According to r²SCAN+rVV10, SrCuTeF (P4/nmm, No. 129) has an E_form of -2.14 eV atom⁻¹.

According to r²SCAN0, SrMg2O3 (Immm, No. 71) has an E_form of -2.92 eV atom⁻¹.

At the HSE06 level, Al2WO6 (P42/mnm) shows an E_form of -2.66 eV atom⁻¹.

According to r²SCAN+rVV10, In3Ir5S12 (Cc, No. 9) has an E_form of -0.58 eV atom⁻¹.

At the optB86b-vdW level, LaBiTe3 (R3m) shows an E_form of -0.83 eV atom⁻¹.

At the r²SCAN level, LaOSe (Cmce) shows an E_form of -2.84 eV atom⁻¹.

According to r²SCAN, Hf4Sb5Te3 (Pmm2, No. 25) has an E_form of -0.64 eV atom⁻¹.

According to GGA-PBEsol, ZnAl5 (P6_3/mmc, No. 194) has an E_form of 0.01 eV atom⁻¹.